{"formula": "O vacancy near an interface of the HfO2/SiO2/Si(001) stack", "case": "amorphous SiO2 at its second interface with HfO2 (interface 3), 0.1 Å into the SiO2, Hf coordination 3", "xc": "HSE06 hybrid DFT", "remark": "one site in one model; this method missed its lab check", "vertical transition level relative to the Si valence band maximum, q = +1 → 0 [eV]": 1.28, "relaxation energy after the vertical transition from charge +1 to 0 [eV]": 0.92, "mass-weighted distortion ΔQ (+1/0) [amu^½ Å]": 4.7}
{"formula": "amorphous InZnO_x (In/Zn = 5/1)", "case": "O atom (bonded to 4 In; 3.61 Å from the defect) at interstitial H (charge -1; as a hydroxyl; nearest metals In at 2.4 Å, In at 2.7 Å, In at 2.8 Å, In at 2.8 Å and Zn at 3.2 Å)", "xc": "LAK on r2SCAN geometries", "remark": "such values missed their lab check; a learned potential made the glass; it may ionize in a larger cell; metals trap two of the electrons, and in HSE06 such forms are almost never as stable as charge +1; includes a lasting rearrangement of the glass", "¹⁷O QCC (C_Q) [MHz]": -3.35}
{"formula": "diamond cubic silicon", "sg": "Fd-3m, No. 227", "case": "substitutional In atom complexed with a Ni interstitial (In_{Si}–Ni_{i}), N↑ − N↓ equivalent to 1 μB at q = 0 and 0 μB at q = -1, higher-lying local minimum at q = 0", "xc": "HISS", "remark": "this method missed its lab check", "transition level ε(0/-1) measured from the VBM [eV]": 0.90, "transition level ε(0/-1) measured down from the CBM [eV]": 0.52}
{"formula": "wet-chemical oxidation of the Ge-Ge bond in the germanium model cluster GeH(GeH3)2-GeH3 by aqueous H2O2 containing HF", "case": "+3 explicit H2O, [preassociated etchant] = 1 M, one-step oxidation", "xc": "r2SCAN-D4/SMD//B3LYP-D4", "remark": "this method missed its lab check; the change with temperature is unreliable; B3LYP-D4 and ωB97M-V disagree, so the saddle may be misplaced; ωB97M-V's barriers for Ge and SiGe are far above those from measured etch rates", "base-10 logarithm of the per-bond Eyring rate in s⁻¹ at 80 °C and a pre-associated etchant concentration of 1 mol L⁻¹": -2.8}